Calculated properties

Q: What does r2SCAN+rVV10 with HSE06 band edges give for BaTiO3(100) (P4mm) with a RbSmSe2(10-14) (R-3m) overlayer (remark: 4f levels left out)?
A: The valence band discontinuity ΔEv (positive if higher in RbSmSe2) is 2.29 eV and the conduction band discontinuity ΔEc (positive if higher in RbSmSe2) is 1.52 eV.

Q: What does r2SCAN+rVV10 with HSE06 band edges give for Zr3GeO8(001) (I-42m) with a K2PtCl6(100) (Fm-3m) overlayer?
A: The valence band discontinuity ΔEv (positive if higher in K2PtCl6) is 0.972 eV and the conduction band discontinuity ΔEc (positive if higher in K2PtCl6) is -1.82 eV.

Q: What does r2SCAN+rVV10 with HSE06 band edges give for BN(0001) (P6_3/mmc) with a MoSe2(0001) (P6_3/mmc) overlayer?
A: The valence band discontinuity ΔEv (positive if higher in MoSe2) is 1.43 eV and the conduction band discontinuity ΔEc (positive if higher in MoSe2) is -2.69 eV.

Q: What does r2SCAN+rVV10 with HSE06 band edges give for MoTe2(0001) (P6_3/mmc) with a TlF(001) (Pbcm) overlayer?
A: The valence band discontinuity ΔEv (positive if higher in TlF) is -1.21 eV and the conduction band discontinuity ΔEc (positive if higher in TlF) is 1.07 eV.

Q: What does r2SCAN+rVV10 with HSE06 band edges give for CdTe(110) (F-43m) with a Li2S(110) (Fm-3m) overlayer?
A: The valence band discontinuity ΔEv (positive if higher in Li2S) is -1.19 eV and the conduction band discontinuity ΔEc (positive if higher in Li2S) is 1.84 eV.

Q: What does r2SCAN+rVV10 with HSE06 band edges give for LaAlO3(11-20) (R-3c) with a TiO2(100) (P4_2/mnm) overlayer?
A: The valence band discontinuity ΔEv (positive if higher in TiO2) is -0.0825 eV and the conduction band discontinuity ΔEc (positive if higher in TiO2) is -1.95 eV.

Task: estimate the r2SCAN+rVV10 with HSE06 band edges result for P3121 Te(10-10) on I-42d ZnSnAs2(101).
Answer: valence band discontinuity ΔEv (positive if higher in Te) 0.478 eV and conduction band discontinuity ΔEc (positive if higher in Te) 0.246 eV

Task: estimate the r2SCAN+rVV10 with HSE06 band edges result for InP(110) (F-43m) with a MoSe2(0001) (P6_3/mmc) overlayer.
Answer: valence band discontinuity ΔEv (positive if higher in MoSe2) 0.0964 eV and conduction band discontinuity ΔEc (positive if higher in MoSe2) 0.116 eV